elemental silicon, Zn_Si–V_Si, q = -1, S = 1/2, approximate Cs symmetry by DD-PBE0 on HSE06 geometries -> spin population summed over all Si atoms 0.99 electrons, spin population summed over all Zn atoms 0.01 electrons